crystal, system, method, remark, result
an isolated pair of neutral As and W atoms, "lowest electronic state found, relative to the separate atoms", scalar-relativistic Hartree-Fock, not checked against measurements, interaction energy (0.8 Å apart) 492.1 eV; interaction energy (0.9 Å apart) 303.5 eV
an isolated pair of neutral Si and Zr atoms, "lowest electronic state found, relative to the separate atoms", scalar-relativistic Hartree-Fock, not checked against measurements, interaction energy (1.8 Å apart) 3.340 eV; interaction energy (2 Å apart) 0.807 eV; interaction energy (2.2 Å apart) -0.379 eV
isolated neutral Ar–Ar diatomic system, "most stable electronic state found, E = 0 for the dissociated atoms", scalar-relativistic LDA, the same calculation in r2SCAN missed its lab check on noble gases' repulsion below 80 eV, interaction energy (1 Å apart) 91.73 eV; interaction energy (1.1 Å apart) 62.00 eV; interaction energy (1.2 Å apart) 44.19 eV; interaction energy (1.3 Å apart) 33.57 eV; interaction energy (1.4 Å apart) 25.73 eV; interaction energy (1.5 Å apart) 19.17 eV
"Ne–Na pair (neutral atoms, isolated)", "most stable electronic state found, E = 0 for the dissociated atoms", scalar-relativistic ωB97M-V, not checked against measurements, interaction energy (2.4 Å apart) 0.169 eV; interaction energy (2.6 Å apart) 0.122 eV; interaction energy (2.8 Å apart) 0.090 eV
"Sc–W pair (neutral atoms, isolated)", "most stable electronic state found, E = 0 for the dissociated atoms", scalar-relativistic ωB97M-V, not checked against measurements, interaction energy (0.7 Å apart) 632.8 eV; interaction energy (0.8 Å apart) 369.3 eV; interaction energy (0.9 Å apart) 220.5 eV
an isolated pair of neutral Xe atoms, "lowest electronic state found, relative to the separate atoms", scalar-relativistic PBE0, the same calculation in r2SCAN missed its lab check on noble gases' repulsion below 80 eV, interaction energy (0.35 Å apart) 10353.9 eV; interaction energy (0.4 Å apart) 7228.6 eV; interaction energy (0.45 Å apart) 5186.4 eV; interaction energy (0.5 Å apart) 3814.3 eV; interaction energy (0.6 Å apart) 2115.2 eV; interaction energy (0.7 Å apart) 1283.4 eV
"Ge–Mo pair (neutral atoms, isolated)", "most stable electronic state found, E = 0 for the dissociated atoms", scalar-relativistic PBE0, not checked against measurements, interaction energy (1.3 Å apart) 41.02 eV; interaction energy (1.4 Å apart) 25.70 eV; interaction energy (1.5 Å apart) 15.70 eV; interaction energy (1.6 Å apart) 9.161 eV; interaction energy (1.8 Å apart) 2.141 eV; interaction energy (2 Å apart) -0.610 eV
"Te–Lu pair (neutral atoms, isolated)", "most stable electronic state found, E = 0 for the dissociated atoms", scalar-relativistic r2SCAN, not checked against measurements, interaction energy (1.5 Å apart) 36.51 eV; interaction energy (1.6 Å apart) 24.39 eV; interaction energy (1.8 Å apart) 9.166 eV; interaction energy (2 Å apart) 1.514 eV; interaction energy (2.2 Å apart) -2.176 eV; interaction energy (2.4 Å apart) -3.711 eV
"He–Sn pair (neutral atoms, isolated)", "most stable electronic state found, E = 0 for the dissociated atoms", scalar-relativistic MP2, not checked against measurements, interaction energy (0.1 Å apart) 6729.1 eV; interaction energy (0.125 Å apart) 4644.7 eV; interaction energy (0.15 Å apart) 3382.9 eV; interaction energy (0.2 Å apart) 2013.7 eV; interaction energy (0.25 Å apart) 1306.2 eV; interaction energy (0.3 Å apart) 877.5 eV
"Rb–Hg pair (neutral atoms, isolated)", "most stable electronic state found, E = 0 for the dissociated atoms", scalar-relativistic Hartree-Fock, not checked against measurements, interaction energy (0.8 Å apart) 674.7 eV; interaction energy (0.9 Å apart) 417.3 eV; interaction energy (1 Å apart) 263.2 eV; interaction energy (1.1 Å apart) 170.4 eV; interaction energy (1.2 Å apart) 113.2 eV; interaction energy (1.3 Å apart) 76.87 eV
"I–Bi pair (neutral atoms, isolated)", "most stable electronic state found, E = 0 for the dissociated atoms", scalar-relativistic r2SCAN, not checked against measurements, interaction energy (0.9 Å apart) 616.9 eV; interaction energy (1 Å apart) 393.8 eV; interaction energy (1.1 Å apart) 255.3 eV
"Co–Sb pair (neutral atoms, isolated)", "most stable electronic state found, E = 0 for the dissociated atoms", scalar-relativistic PBE0, not checked against measurements, interaction energy (2.2 Å apart) -1.350 eV
"Li–F pair (neutral atoms, isolated)", "most stable electronic state found, E = 0 for the dissociated atoms", scalar-relativistic MP2, not checked against measurements, interaction energy (0.05 Å apart) 5698.4 eV; interaction energy (0.07 Å apart) 3667.2 eV; interaction energy (0.2 Å apart) 690.8 eV; interaction energy (0.25 Å apart) 433.2 eV; interaction energy (0.3 Å apart) 285.1 eV; interaction energy (0.35 Å apart) 196.1 eV
"He–Cl pair (neutral atoms, isolated)", "most stable electronic state found, E = 0 for the dissociated atoms", scalar-relativistic LDA, not checked against measurements, interaction energy (1.2 Å apart) 5.198 eV; interaction energy (1.3 Å apart) 3.537 eV; interaction energy (1.4 Å apart) 2.372 eV; interaction energy (1.5 Å apart) 1.561 eV; interaction energy (1.6 Å apart) 1.005 eV; interaction energy (1.8 Å apart) 0.376 eV
"H–Re pair (neutral atoms, isolated)", "most stable electronic state found, E = 0 for the dissociated atoms", scalar-relativistic CCSD(T), not checked against measurements, interaction energy (0.07 Å apart) 8174.5 eV; interaction energy (0.1 Å apart) 4656.7 eV; interaction energy (0.125 Å apart) 3189.6 eV; interaction energy (0.15 Å apart) 2285.5 eV; interaction energy (0.2 Å apart) 1270.9 eV; interaction energy (0.25 Å apart) 770.7 eV
"Ni–W pair (neutral atoms, isolated)", "most stable electronic state found, E = 0 for the dissociated atoms", scalar-relativistic MP2, "not checked against measurements; lacks spin-orbit coupling, which matters here; less sure, as one determinant describes the pair poorly; far from CCSD(T), as second order isn't enough", interaction energy (1.6 Å apart) 2.702 eV
"Ca–Ba pair (neutral atoms, isolated)", "most stable electronic state found, E = 0 for the dissociated atoms", scalar-relativistic CCSD(T), not checked against measurements, interaction energy (1 Å apart) 194.8 eV; interaction energy (1.1 Å apart) 133.8 eV; interaction energy (1.2 Å apart) 93.24 eV; interaction energy (1.3 Å apart) 67.20 eV; interaction energy (1.4 Å apart) 48.72 eV; interaction energy (1.5 Å apart) 35.64 eV
"Br–I pair (neutral atoms, isolated)", "most stable electronic state found, E = 0 for the dissociated atoms", scalar-relativistic Hartree-Fock, not checked against measurements, interaction energy (2.2 Å apart) 0.059 eV; interaction energy (2.4 Å apart) -0.669 eV
"Rb–Xe pair (neutral atoms, isolated)", "most stable electronic state found, E = 0 for the dissociated atoms", scalar-relativistic LDA, not checked against measurements, interaction energy (3.5 Å apart) 0.006 eV; interaction energy (3.75 Å apart) -0.031 eV; interaction energy (4 Å apart) -0.045 eV
"Sn–Os pair (neutral atoms, isolated)", "most stable electronic state found, E = 0 for the dissociated atoms", scalar-relativistic PBE0, "not checked against measurements; lacks spin-orbit coupling, which matters here", interaction energy (1.1 Å apart) 188.3 eV; interaction energy (1.2 Å apart) 121.7 eV; interaction energy (1.3 Å apart) 78.83 eV; interaction energy (1.4 Å apart) 51.11 eV; interaction energy (1.5 Å apart) 33.20 eV; interaction energy (1.6 Å apart) 20.67 eV
an isolated pair of neutral Si and In atoms, "lowest electronic state found, relative to the separate atoms", scalar-relativistic PBE0, not checked against measurements, interaction energy (1.2 Å apart) 45.90 eV; interaction energy (1.3 Å apart) 30.58 eV; interaction energy (1.4 Å apart) 20.41 eV; interaction energy (1.5 Å apart) 13.45 eV; interaction energy (1.6 Å apart) 8.604 eV; interaction energy (1.8 Å apart) 2.853 eV
"Ar–Ru pair (neutral atoms, isolated)", "most stable electronic state found, E = 0 for the dissociated atoms", scalar-relativistic PBE0, not checked against measurements, interaction energy (2 Å apart) 2.053 eV; interaction energy (2.2 Å apart) 1.216 eV; interaction energy (2.4 Å apart) 0.615 eV; interaction energy (2.6 Å apart) 0.327 eV; interaction energy (2.8 Å apart) 0.179 eV; interaction energy (3 Å apart) 0.099 eV
"N–Cr pair (neutral atoms, isolated)", "most stable electronic state found, E = 0 for the dissociated atoms", scalar-relativistic CCSD(T), not checked against measurements, interaction energy (0.8 Å apart) 57.79 eV; interaction energy (0.9 Å apart) 30.63 eV; interaction energy (1 Å apart) 15.57 eV; interaction energy (1.1 Å apart) 6.808 eV; interaction energy (1.2 Å apart) 1.604 eV; interaction energy (1.3 Å apart) -1.367 eV
an isolated pair of neutral Y and Tc atoms, "lowest electronic state found, relative to the separate atoms", scalar-relativistic CCSD(T), not checked against measurements, interaction energy (1 Å apart) 186.0 eV; interaction energy (1.1 Å apart) 112.9 eV; interaction energy (1.2 Å apart) 68.36 eV; interaction energy (1.3 Å apart) 40.76 eV; interaction energy (1.4 Å apart) 23.41 eV; interaction energy (1.5 Å apart) 12.57 eV
"Co–Xe pair (neutral atoms, isolated)", "most stable electronic state found, E = 0 for the dissociated atoms", scalar-relativistic r2SCAN, not checked against measurements, interaction energy (0.3 Å apart) 8951.0 eV; interaction energy (0.35 Å apart) 6027.6 eV; interaction energy (0.4 Å apart) 4228.1 eV; interaction energy (0.45 Å apart) 3019.0 eV; interaction energy (0.5 Å apart) 2152.6 eV; interaction energy (0.6 Å apart) 1161.4 eV
"Zr–Re pair (neutral atoms, isolated)", "most stable electronic state found, E = 0 for the dissociated atoms", scalar-relativistic ωB97M-V, not checked against measurements, interaction energy (0.8 Å apart) 613.4 eV; interaction energy (0.9 Å apart) 366.2 eV; interaction energy (1 Å apart) 219.6 eV
"Ca–Cu pair (neutral atoms, isolated)", "most stable electronic state found, E = 0 for the dissociated atoms", scalar-relativistic PBE0, not checked against measurements, interaction energy (0.5 Å apart) 1080.0 eV; interaction energy (0.6 Å apart) 562.4 eV; interaction energy (0.7 Å apart) 311.0 eV; interaction energy (0.8 Å apart) 184.1 eV; interaction energy (0.9 Å apart) 114.6 eV; interaction energy (1 Å apart) 72.84 eV
"N–W pair (neutral atoms, isolated)", "most stable electronic state found, E = 0 for the dissociated atoms", scalar-relativistic LDA, not checked against measurements, interaction energy (0.2 Å apart) 8160.2 eV; interaction energy (0.25 Å apart) 4978.9 eV; interaction energy (0.3 Å apart) 3237.4 eV; interaction energy (0.35 Å apart) 2170.4 eV; interaction energy (0.4 Å apart) 1493.3 eV; interaction energy (0.45 Å apart) 1056.8 eV
"Ni–I pair (neutral atoms, isolated)", "most stable electronic state found, E = 0 for the dissociated atoms", scalar-relativistic ωB97M-V, not checked against measurements, interaction energy (0.3 Å apart) 9101.8 eV; interaction energy (0.35 Å apart) 6118.4 eV; interaction energy (0.4 Å apart) 4294.1 eV; interaction energy (0.45 Å apart) 3062.5 eV; interaction energy (0.5 Å apart) 2180.7 eV; interaction energy (0.6 Å apart) 1176.4 eV
an isolated pair of neutral Al and In atoms, "lowest electronic state found, relative to the separate atoms", scalar-relativistic Hartree-Fock, not checked against measurements, interaction energy (0.5 Å apart) 1205.7 eV; interaction energy (0.6 Å apart) 697.1 eV; interaction energy (0.7 Å apart) 433.4 eV; interaction energy (0.8 Å apart) 278.0 eV; interaction energy (0.9 Å apart) 173.5 eV; interaction energy (1 Å apart) 109.1 eV
"Si–Cu pair (neutral atoms, isolated)", "most stable electronic state found, E = 0 for the dissociated atoms", scalar-relativistic Hartree-Fock, not checked against measurements, interaction energy (1.1 Å apart) 34.61 eV; interaction energy (1.2 Å apart) 22.27 eV; interaction energy (1.3 Å apart) 14.50 eV; interaction energy (1.4 Å apart) 9.429 eV; interaction energy (1.5 Å apart) 6.025 eV; interaction energy (1.6 Å apart) 3.711 eV
an isolated pair of neutral Se and Te atoms, "lowest electronic state found, relative to the separate atoms", scalar-relativistic PBE0, not checked against measurements, interaction energy (2.2 Å apart) -3.085 eV